[LAK] GaAl5Sb2As4 [Pmm2] (remark: doubtful: it includes the strain energy of another functional's geometry): E_f = -0.43 eV per atom
[MACE-MPA-0 (machine-learned potential)] monoclinic Ga₂AlP₃ [No. 9]: E_f = -0.49 eV per atom
[DFT-PBEsol] Ta2Nb2AsP3 [Cm]: E_f = -0.97 eV per atom
[DFT-PBEsol] ScGa2AlO6 [R3]: E_f = -2.61 eV per atom
[DFT-PBEsol] hexagonal Mg₂Sc [No. 194]: E_f = 0.03 eV per atom
[DFT-PBE] Pt₃Se₂S₄, isolated sheet: E_f = -0.38 eV per atom
[DFT (LDA)] tetragonal Ba₂CaPbO [No. 123]: E_f = -1.56 eV per atom
[PBE+D3(BJ)] monoclinic GeSSe [No. 10]: E_f = -0.25 eV per atom